Simulation summary

* SrAl2Si2 in #164, point defect Sr_i^×, 30 atoms/cell: GGA-PBEsol maximum host-atom displacement 0.216 Å